MgSe(100) (Fm-3m)/WSe2(0001) (P6_3/mmc) stack by r²SCAN+rVV10 => work of separation W_sep 0.30 J m-2, shortest film–substrate distance 3.64 Å, potential step due to the interface dipole -0.13 eV
Rh(001) on LiF(001) (rock salt structure) by r²SCAN+rVV10 => equilibrium interface separation deq 2.70 Å
amorphous Mg0.8Al0.2O1.1 on SiGe3 by r2SCAN (remark: a learned potential made the glass; this method failed its lab check) => dielectric layer mass density 2.866 g/cm³, insulator's high-frequency relative permittivity ε∞ 2.799
crystalline Zr3NbN4 on amorphous HfO2 with 2 O/nm² between them by r²SCAN with HSE06 band edges (remark: a learned potential made the glass; doubtful) => Schottky barrier height for holes 3.784 eV
I4/mmm NbPd3(101) on I41/amd HfSiO4(101) by r²SCAN+rVV10 with HSE06 band edges (remark: this method failed a lab check: a barrier's change between two metals on one substrate) => Schottky barrier height for electrons 2.09 eV, Schottky barrier height for holes 5.20 eV
Sr2TiO4(110) (I4/mmm)/CdS(11-20) (P6_3mc) stack by r²SCAN+rVV10 => work of separation W_sep 0.77 J m-2, shortest film–substrate distance 2.22 Å, potential step due to the interface dipole -0.97 eV
Pt-for-Ti substitution at the Ti5Si3/Si interface, Ti5Si3(0001) ∥ Si(111), 1.95 x 10^14 cm^-2 by r2SCAN (remark: another sort of site lies lower; a lone dopant may differ; an idealized interface; this method failed its lab check) => electron Schottky barrier height 0.46 eV, SBH for holes 0.32 eV
In0.25Ga0.75As0.375P0.625–AlAs heterointerface on GaAs(001) by HSE06+SOC => conduction band offset (AlAs relative to In0.25Ga0.75As0.375P0.625) -0.012 eV, valence band offset (In0.25Ga0.75As0.375P0.625 relative to AlAs) 0.350 eV, calculated band gap of In0.25Ga0.75As0.375P0.625 1.634 eV, calculated band gap of AlAs 1.971 eV
Nb3In on 4H-SiC(000-1) by r²SCAN with HSE06 band edges (remark: this method failed its lab check) => Schottky barrier height for electrons 1.73 eV, Schottky barrier height for holes 1.41 eV
a-Si3N4/SiGe interface by r2SCAN (remark: a learned potential made the glass; this method failed its lab check) => dielectric layer mass density 2.773 g/cm³, insulator's high-frequency relative permittivity ε∞ 3.871
Re3B/SiGe(110) by r²SCAN with HSE06 band edges (remark: this method failed its lab check) => Schottky barrier height for electrons 0.60 eV, Schottky barrier height for holes 0.43 eV
Ir(001) on a Ta-ended TaN(10−11) (tungsten carbide type) substrate by r²SCAN+rVV10 => equilibrium interface separation deq 2.14 Å